clean Ru(0001), HfCl4 adsorbed on a full inhibitor layer of bis(dimethylamino)dimethylsilane (bound by SiMe2(NMe2)2 → SiC6H17N2* + ½ H2; 1.9 per nm²), less one molecule per cell,, 1.57 nm² cell by r2SCAN+rVV10 → shortest distance from the molecule's Cl to the surface's Ru 2.51 Å, shortest distance from the molecule's Hf to the surface's Ru 2.50 Å, height of the precursor's Hf above the undisturbed layer's top heavy atom -2.4 Å, net Bader charge of the adsorbed molecule -0.57 e